compound	system	method	remark	result
amorphous SiO₂ with a surface concentration of 1.4 free –OH sites/nm²	etch step (*O)3Si(OH) + HF(g) + HF(g) → (*O)3SiF + HF(g) + H2O(g) (HF replacing OH, with a second HF as the proton's relay), reaction site: Si, initial bonds to O: 1.62, 1.63, 1.65 and 1.66 Å, bond broken: 1.62 Å, cell area: 1.45 nm²	r2SCAN+rVV10	this method missed its lab check on barriers; a higher saddle may lie on the way; one patch of a glass that a learned potential made; one site of one small amorphous model; the surface is metastable, as it has a lower form	intrinsic activation barrier (referenced to the adsorbed reactants) 1.05 eV; E_TS (relative to separated reactants) -0.42 eV; backward barrier from the surface-bound products 0.54 eV; overall barrier height (greatest energy of any state above any preceding one, desorption steps included) 1.07 eV
Cl-terminated Si(100)-(2×1), one Cl per dimer atom	etch step (*Si)2GeCl2 + HCl(g) → (*Si)GeCl3 + *SiH (HCl breaking the Ge-Si back bond; once the site has reacted with 1 Cl2; Ge in place of the reacting Si atom), periodic surface cell, 1.18 nm² in area	HSE06-D3(BJ)//r2SCAN+rVV10 with a ωB97M-V cluster correction	r2SCAN+rVV10 missed its lab check on barriers; a lower path may exist; includes the strain of a crowded layer	ΔE‡ relative to the adsorbed state 1.99 eV; E_TS relative to the separated reactants 1.74 eV; reverse barrier 2.50 eV